DFT results

cleavage of the Hf–O bond by H2O2 (O–O bond retained) in water for the Hf(OH)F2-OHf(OH)3 cluster model of HfO2, 3 additional explicit waters, etchant concentration 1 mol/L, via initial coordination of the entering group to the metal by ωB97M-V/SMD//B3LYP-D4 (remark: this method missed its lab check; the metal has fewer neighbors than in many solids, so may react far more easily than its film; the metal may hold too few waters; ωB97M-V's barriers on metals are below measured ones; forms with a further bridge, which can be much lower, were left out) => gas-phase electronic part of the Gibbs energy barrier at 25 °C 121.0 kJ/mol, continuum solvation part of the Gibbs energy barrier at 25 °C -50.6 kJ/mol, zero-point part of the Gibbs energy barrier at 25 °C -3.9 kJ/mol, thermal enthalpy part of the Gibbs energy barrier at 25 °C -1.4 kJ/mol, entropic (-TΔS) part of the Gibbs energy barrier at 25 °C 2.4 kJ/mol
aqueous cleavage of the Si-Ge bond of SiH-Ge at a corner of a ten-atom cage cut from silicon and capped with H, as on a (111) face, with Si elsewhere (a cluster model of SiGe) by water, associative pathway in pure water, 3 extra explicit H2O by ωB97M-V/SMD//B3LYP-D4 (remark: this method missed its lab check; rough, as its top isn't a saddle; ωB97M-V's barriers for Ge and SiGe are far above those from measured etch rates) => gas-phase electronic part of the Gibbs energy barrier at 25 °C 203.1 kJ/mol, continuum solvation part of the Gibbs energy barrier at 25 °C -124.4 kJ/mol, zero-point part of the Gibbs energy barrier at 25 °C -2.8 kJ/mol, thermal enthalpy part of the Gibbs energy barrier at 25 °C 2.8 kJ/mol, entropic (-TΔS) part of the Gibbs energy barrier at 25 °C 37.1 kJ/mol
H3PO4 attack on a Si(OH)2F-OSiH3 cluster representing SiO2 with Si–O bond rupture in aqueous medium, 6 added explicit waters, c(etchant) = 1 mol/L, along the associative path by ωB97M-V/SMD//B3LYP-D4 (remark: this method missed its lab check) => gas-phase electronic part of the Gibbs energy barrier at 25 °C -22.6 kJ/mol, continuum solvation part of the Gibbs energy barrier at 25 °C 9.6 kJ/mol, zero-point part of the Gibbs energy barrier at 25 °C 13.6 kJ/mol, thermal enthalpy part of the Gibbs energy barrier at 25 °C -4.5 kJ/mol, entropic (-TΔS) part of the Gibbs energy barrier at 25 °C 66.9 kJ/mol
aqueous Ge-O scission with H3PO4 as the etching species (Ge(OH)3-OSiH3 cluster for SiGe oxide), microsolvated with 1 extra H2O, 1 mol·L⁻¹ etchant, associative (via adduct) by ωB97M-V/SMD//B3LYP-D4 (remark: this method missed its lab check) => gas-phase electronic part of the Gibbs energy barrier at 25 °C -74.4 kJ/mol, continuum solvation part of the Gibbs energy barrier at 25 °C 48.2 kJ/mol, zero-point part of the Gibbs energy barrier at 25 °C 4.9 kJ/mol, thermal enthalpy part of the Gibbs energy barrier at 25 °C -6.3 kJ/mol, entropic (-TΔS) part of the Gibbs energy barrier at 25 °C 69.5 kJ/mol
HF attack on an Al(OH)2(H2O)-NH2 cluster representing AlN with Al–N bond rupture in aqueous medium, 3 additional explicit waters, etchant concentration 1 mol/L, via initial coordination of the entering group to the metal by ωB97M-V/SMD//B3LYP-D4 (remark: this method missed its lab check; the metal has fewer neighbors than in many solids, so may react far more easily than its film; the metal may hold too few waters; ωB97M-V's barriers on metals are below measured ones) => gas-phase electronic part of the Gibbs energy barrier at 25 °C 18.0 kJ/mol, continuum solvation part of the Gibbs energy barrier at 25 °C 31.2 kJ/mol, zero-point part of the Gibbs energy barrier at 25 °C -11.8 kJ/mol, thermal enthalpy part of the Gibbs energy barrier at 25 °C 2.0 kJ/mol, entropic (-TΔS) part of the Gibbs energy barrier at 25 °C -5.9 kJ/mol
HF2⁻ attack, with NH4⁺ present, on the B-O bond of the BSG cluster B(OH)F-OSi(OH)3 in water, 3 additional explicit water molecules, 1 M preassociated etchant, associative pathway by ωB97M-V/SMD//B3LYP-D4 (remark: this method missed its lab check; rough, as its top isn't a saddle) => gas-phase electronic part of the Gibbs energy barrier at 25 °C 67.4 kJ/mol, continuum solvation part of the Gibbs energy barrier at 25 °C -11.5 kJ/mol, zero-point part of the Gibbs energy barrier at 25 °C -4.4 kJ/mol, thermal enthalpy part of the Gibbs energy barrier at 25 °C 0.7 kJ/mol, entropic (-TΔS) part of the Gibbs energy barrier at 25 °C -2.7 kJ/mol